DFT results

harmonic transition-state theory on rev-vdW-DF2 run on the reaction Si3H8* → SiH3SiH2SiH2* + H* on Ni-terminated δ-Ni2Si(100) (axes b < a < c) precovered with 2.9 CH2CHCH2 per nm², 1.05 nm² cell (remark: this method missed its lab check on clean surfaces' barriers; the layer rearranges into a higher form than its reference, and a lower one may exist) finished: common logarithm of the reaction probability per surface collision from the gas phase at 300 °C, layer blocking not included = 0.0